Calculated properties

At the PBEsol level, Ti4Co3IrAs4 (P-43m) shows a mean atomic volume of 15 Å³/atom.

According to N12, Pd substituting for Li (site 2 of 3) in Li5HF4 (R-3m) (1 in 20) (remark: doubtful: it includes the strain energy of another functional's geometry) has a substitution energy of 2.7 eV.

According to r²SCAN, Ta_Ti in hafnium titanium molybdenum silicide (HfTiMoSi₆) (P2) (1 in every 4 substituted) has a lattice parameter a of 4.755 Å, a lattice parameter b of 6.565 Å, a lattice parameter c of 4.772 Å, an average nearest-neighbor distance at the 10-coordinate dopant site of 2.709 Å and a per-atom volume change ΔV/V_0 of 0.190 %.

According to LDA, intermetallic InSn₃Bi (001) (P2₁/m) (8.7-Å-thick slab) has a workfunction of 4.5 eV.

According to HSE06, strontium bismuth fluoride (SrBiF₅) (C2/c) has a lattice parameter a of 4.382 Å, a lattice parameter b of 16.09 Å, a lattice parameter c of 5.848 Å, a theoretical density of 6.318 g/cc, a mean nearest-neighbor separation of 2.382 Å and a lattice parameter β (conventional cell) of 93.22 °.

According to r²SCAN, Cl2 Fr5 I3 (C2/m) (remark: doubtful) has a hole effective mass m_h* harmonically averaged over directions of 1.753 m_0.

According to r2SCAN+D3(BJ), an isolated sheet of Cd1 P1 S1 Se2 (C2/m) (2 layers thick) has a hole effective mass m_h* harmonically averaged over directions of 0.559 m_0.

As measured, AuSn (Δ, P63/mmc) has a formation enthalpy of -30.45 kJ/mol, or -0.1578 eV/atom (273 K). At the LDA level, intermetallic AuSn (Pnma) (remark: doubtful: it includes the strain energy of another functional's geometry) shows a formation energy per atom of -0.2 eV atom⁻¹.

At the PET-OMat-S (machine-learned potential) level, MnNb5Ge2 (P-4m2) shows a formation energy per atom of -0.2 eV atom⁻¹.

According to PET-OMAD-S (machine-learned potential), the (11-20) surface of LiAgC2 (P-6m2) (9.4 Å film) has a specific surface energy of 0.2 J/m^2.

At the N12-SX level, Ag1 S1 Se1 Y1 (001) (P2₁) (13.0-Å-thick slab) shows a computed minimum direct band gap of 2.502 eV.

At the HSE06 level, the (112̄0) face of niobium tungsten titanium carbide (Nb₂WTiC₄) (R3m) (4.6-Å-thick slab) shows a workfunction of 4.1 eV.

According to LDA, lead cadmium mercury selenide (PbCd₂HgSe₄) (I4̄2m) has a computed band gap of 1.1 eV.

According to HSE06, Ni substituting for Co (6-fold site) in Co2Al5 (P63/mmc) (1 in 8) has a substitution energy of -0.5 eV.

At the PBEsol level, the (001) face of potassium lithium copper bromide (KLiCu₂Br₄) (I222) (8.3-Å-thick slab) shows a VBM depth below vacuum of 5.4 eV.

At the HISS level, the (100) surface of SrAg3Ga (I4mm) (9.4 Å film) (remark: doubtful: it includes the strain energy of another functional's geometry) shows a specific surface energy of 0.7 J/m^2.